Computed values

Q: What does r2SCAN+D3(BJ) give for a neutral Te vacancy (site 2 of 3) in HfPt3Se5Te3 [P3m1] (36-atom cell, from the pure elements)?
A: The defect formation enthalpy ΔHf is 3.1 eV.